Calculated properties

compound; space group; system; functional; remark; result
alpha-Al2O3; R-3c; Ca on Al's site next to Ge on Al's site, charge +1, spin 1/2, about C1 symmetry, nucleus: Al with 6 O at 1.80 to 2.01 Å, 1.99 Å from the atom with the most spin; HSE06; -; "N↑ − N↓ in the atom's Voronoi cell -0.007 electrons; spin-up minus spin-down s occupation in the atom's PAW sphere -0.002 electrons; spin-up minus spin-down p occupation in the atom's PAW sphere -0.003 electrons; integrated d spin density inside the atomic PAW sphere -0.002 electrons"
Hf0.5Zr0.5O2/SiO2 bilayer on (001) silicon; -; "Zr atom (bonded to 6 O at 1.98 to 2.21 Å; 4.4 Å from the defect's centre; 4.9 Å into the amorphous Hf0.5Zr0.5O2 from the SiO2/Hf0.5Zr0.5O2 interface nearest the channel's upper face) at interstitial H (charge +1; 4.9 Å into the amorphous Hf0.5Zr0.5O2 from the SiO2/Hf0.5Zr0.5O2 interface nearest the channel's upper face) in a stack"; HSE06 ΔSCF; "atoms' shifts narrowly missed their lab check; one small model of the interface; without the defect, a final state kept from drawing electrons into an empty level; a final state kept from drawing electrons into an empty level"; Zr 3d core-level shift relative to the same atom in the defect-free structure 0.07 eV
single adsorbed titanium atom on (111)-oriented silver strained 1.5% in biaxial tension; -; -; r2SCAN+rVV10; -; "adatom–Ag bond length (shortest) at the lowest-barrier diffusion transition state 2.66 Å; adatom z coordinate at the saddle point of the easiest hop, with the clean surface's topmost atom at z = 0 2.04 Å; atoms-in-molecules (AIM) charge at the saddle point of the minimum-barrier hop 0.83 e; adatom local spin magnetic moment, magnitude, by Hirshfeld analysis at the saddle of the minimum-barrier hop 2.39 μB"
SiH2(NHtBu)2 adsorbed on Si0.5Ge0.5(100), with OH on each dimer's Si and H on its Ge, on alternate sides of the row; -; undissociated, 0.41 molecules/nm²; r2SCAN+rVV10; "not checked against measurements; one random arrangement of the alloy"; adsorption energy (negative if bound) -1.05 eV
amorphous Ga2O3; -; "O atom (neighbours Ga at 1.83 Å (which has 4 O), Ga at 1.87 Å (4 O), Ga at 1.91 Å (5 O); 3.2 Å from the defect) at an O vacancy (charge +2; the missing O was bonded to 3 Ga; nearest metals Ga at 1.8 Å, Ga at 2.1 Å, Ga at 2.4 Å, Ga at 2.8 Å and Ga at 3.3 Å), 1 eV broadening, energy scale calibrated to ZnO's measured peak"; r2SCAN with a full core hole; "such values missed their lab check; a learned potential made the glass; the structure isn't a minimum in HSE06; includes a lasting rearrangement of the glass"; "photon energy at which the O K-edge absorption cross section first reaches 0.25 Mb 533.13 eV; spectral centroid Ec of the oxygen K-edge absorption in the range 528 to 548 eV 539.01 eV; energy of the 1st of 2 peaks in the oxygen K-edge X-ray absorption spectrum 534.8 eV; position of the 2nd of 2 oxygen K-edge absorption peaks 539.3 eV"
β-Si3N4; P63/m; Hf on Si's site next to a vacancy of N, charge +3, on the N site with 3 Si at 1.73 Å; r²SCAN; such values missed their lab check; "ΔEB(N 1s) w.r.t. perfect bulk (initial-state approx., 1 atom, 3.5 Å from defect center) 2.24 eV; ΔEB(N 1s) w.r.t. perfect bulk (initial-state approx., 1 atom, 4.9 Å from defect center) 2.09 eV; ΔEB(N 1s) w.r.t. perfect bulk (initial-state approx., 1 atom, 5.2 Å from defect center) 2.22 eV"
monoclinic hafnium dioxide; -; In-Sn pair (In_{Hf}–Sn_{Hf}), charge 0, spin 1/2, about C1 symmetry, nucleus: In with 7 O at 2.10 to 2.38 Å, part of the defect, 2.22 Å from the atom with the most spin; PBEsol on HSE06 geometries; "a lower, rearranged state exists; the isotropic part lacks core polarization"; "A_iso(¹¹⁵In) -68.3 MHz; anisotropic ¹¹⁵In hyperfine interaction constant b (A∥ = a + 2b) -1.21 MHz"
hydroxylated monoclinic ZrO2(-111) slab carrying 4.5 bridging OH groups per square nanometer; -; band of the Zr-O stretch of OH bonded to Hf and Zr (one mode per cell) at the reacting site after the step O-HfCl3* + H2O → O-HfCl2(OH)* + HCl (earlier: HfCl4 binds at O-H and loses Cl as HCl), 1.3 nm² per periodic cell; PBEsol; "not checked against measurements; the product may have lower forms; less sure, as it couples to atoms that were held"; infrared band strength per cell for out-of-plane polarisation 3.3 km/mol
AlN in the flat-layer P6_3/mmc-type hexagonal structure (planarity imposed), with Sr on 12.5% and Sn on 12.5% of cation sites; -; unstressed, disorder represented by a single Al36Sr6Sn6N48 quasirandom cell; LDA; not checked against measurements; relative energy with respect to the wurtzite phase 234.2 meV per formula unit
HfO2 (Pca2₁) doped with Ti at 12.5% of the cation sublattice; -; ε = -2% (biaxial), (111) film, Hf28Ti4O64 SQS supercell, uniform P reversal, spacer and polar layers trading places; PBEsol; not checked against measurements; "barrier height for polarization switching 53.0 meV per formula unit; energy difference between the reversed and initial states at fixed dopant positions -0.9 meV per formula unit; switched charge density along c divided by two (Ps) 60.7 μC/cm²"
germanium-I; -; Al-P pair (Al_{Ge}–P_{Ge}), energetically preferred configuration in each charge state; r²SCAN; -; "lowest eigenvalue of the elastic dipole tensor in charge state 0 (positive for lattice expansion) -1.6 eV; P2 (q = 0), elastic dipole tensor eigenvalue with P1 ≤ P2 ≤ P3 (positive for expansion) -1.0 eV; P1 in the 0 charge state (elastic dipole principal values ordered P1 ≥ P2 ≥ P3, positive for dilatation of the crystal) -1.0 eV"
gaseous iPrCpH; -; name: 1-isopropylcyclopentadiene; G0W0@ωB97X-D3(BJ)//ωB97X-D3(BJ); not checked against measurements; "BE of occupied level 16 (levels counted from the highest, degeneracies grouped) 22.3 eV; BE of occupied level 17 (levels counted from the highest, degeneracies grouped) 22.3 eV; BE of occupied level 18 (levels counted from the highest, degeneracies grouped) 25.1 eV; BE of occupied level 19 (levels counted from the highest, degeneracies grouped) 26.5 eV"
isolated Ga adatom on clean β-Mo2N(001); -; -; rev-vdW-DF2; -; "adatom–N bond length (shortest) at the lowest-barrier diffusion transition state 2.33 Å; adatom z coordinate at the saddle point of the easiest hop, with the clean surface's topmost atom at z = 0 1.85 Å; atoms-in-molecules (AIM) charge at the saddle point of the minimum-barrier hop 0.12 e; adatom local spin magnetic moment, magnitude, by Hirshfeld analysis at the saddle of the minimum-barrier hop 0.00 μB"
rearranged form of amorphous SiO2 with free OH, then modified (added HF: 5.5 per nm²); -; recoil ejection of HF from the surface, kick along the outward normal to the group HF as a whole, which has no covalent bonds to the surface and whose F lies 2.78 Å below the highest atom, 1.45 nm² cell at 0 K; r2SCAN+rVV10 on r2SCAN geometries; "not checked against measurements; a learned potential made the glass"; unrelaxed removal energy of neutral HF (all atoms fixed) 0.87 eV
MoS2 6-layer with stacking sequence AbA/BcB/AbA/CaC/AbA/BcB; -; site order: bottom to top, uppercase = anion; HSE06-D3(BJ) on r2SCAN+rVV10 geometries; not checked against measurements; "electrostatic potential difference (vacuum above minus vacuum below) -49.3 mV; 2D electric polarization along the upward surface normal -0.437 pC/m"
reaction SiH3Cl* → SiH3* + Cl* on Si-terminated NbSi2(10-12) precovered with 3.9 N(CH3)2 per nm²; -; slab cell with a surface area of 1.53 nm²; r2SCAN+rVV10//rev-vdW-DF2; "the same calculation in rev-vdW-DF2 missed its lab check on clean surfaces' barriers; an adsorbed state may be short-lived; the layer rearranges into a higher form than its reference, and a lower one may exist; only an estimate, as no saddle converged"; ETS − EIS, with the adsorbed reactant as initial state 0.17 eV
NiCp(NO) adsorbed on Ni-terminated δ-Ni2Si(100) (axes b < a < c) precovered with 7.6 H per nm²; -; slab cell with a surface area of 1.05 nm²; rev-vdW-DF2; the layer rearranges into a higher form than its reference, and a lower one may exist; "net Bader charge of the adsorbate -0.25 e; ΔΦ (after minus before adsorption) -0.74 eV; largest harmonic frequency of the adsorbed species 3128 1/cm"
germanium-doped α-Ga2O3 (R-3c), 6.25% Ga-site substitution, 2.6×10²¹ cm⁻³; -; periodic dopants in the neutral charge state, lattice vectors of the r2SCAN-relaxed undoped host, spin-orbit effects omitted; r²SCAN; the same calculation in HSE06 missed its lab check; "calculated bandgap shift of the undoped host with the same number of added electrons and a uniform compensating background -0.038 eV; conductivity effective mass of the undoped host with an equal electron concentration in jellium 0.536 m0; unscreened free-carrier plasma energy of the undoped crystal with as many electrons and a uniform neutralising background 2.58 eV"
Al3Cu2; P-3m1; free-standing 1.22 nm diameter [0001] nanowire, 40 atoms per unit cell, composition Al24Cu16; r²SCAN; -; "bond deficit of the ideal cut normalised to the bulk bond count (r_cut = 3 Å) 20 %; share of atoms with fewer nearest neighbours than in the bulk (ideal cut) 60 %"
isolated Ni adatom on the 4H SiC(0001) surface in which each top Si atom carries a single H; -; including reactive configurations with the surface; PBEsol; "the same calculation in r2SCAN+rVV10 missed its lab check; it reacts with the surface, and a lower structure may well be missing"; Eb = E_slab + E_atom − E_slab+atom 3.98 eV
a-HfO2/a-InGa3Zn2O8 stack; -; "In atom (bonded to 5 O at 2.04 to 2.34 Å; 2.9 Å from the defect's centre; 3.6 Å into the amorphous InGa3Zn2O8 from the interface) at C on O's site with added H (charge +7; 2.9 Å into the amorphous InGa3Zn2O8 from the interface) in a stack"; r2SCAN ΔSCF on HSE06 geometries; "atoms' shifts narrowly missed their lab check; one small model of the interface; includes a wider rearrangement of the stack; an unsure alignment; atoms move off their sites"; In 3d CLS vs. mean BE inside defect-free a-InGa3Zn2O8 0.68 eV
amorphous oxide with a metal composition of In:Ga:Zn = 3:2:1; -; 102 O atoms, sample 5, generated by quenching, no defect introduced; r²SCAN; "not checked against measurements; a learned potential made the glass"; "one-sigma scatter of initial-state 1s BE shifts among O atoms 0.31 eV; lowest initial-state O 1s BE shift relative to the site average -0.64 eV; maximum initial-state O 1s binding-energy shift relative to the mean over these atoms 0.63 eV"
the gas-phase dissociation CrCp(CO)2(NO)⁺ → Cr(CO)2(NO) + Cp⁺; -; -; ωB97M-V//ωB97X-D3(BJ); "not checked against measurements; the double hybrid and the other functionals disagree; spin-contaminated"; energy change on dissociation at 0 K 5.35 eV
amorphous oxide with a metal composition of In:Ga:Zn = 1:3:6; -; "Ga atom (bonded to 4 O; 2.83 Å from the defect) at an O vacancy (charge 0; the missing O was bonded to 1 Ga and 2 Zn; nearest metals Zn at 1.3 Å, Ga at 1.6 Å, Ga at 2.8 Å, Zn at 2.9 Å and Zn at 3.4 Å)"; r²SCAN; "such values missed their lab check; a learned potential made the glass"; "⁷¹Ga quadrupolar coupling constant C_Q 11.2 MHz; asymmetry parameter η of the electric field gradient tensor 0.51"